Calculated properties

formula; space group; functional; result
YPdZn; Pnma; r²SCAN; "solar absorption efficiency of a flat surface 38 %; localised surface plasmon Q factor (−ε1/ε2) for 633 nm light 0.49; power reflection coefficient at 633 nm 60 %; daylight transmittance at a film thickness of 10 nm 33 %; reflectance contrast between polarisations at 633 nm 8 points"
NaLiAgSn; F-43m; r²SCAN; magnetization M 0.00 μB/atom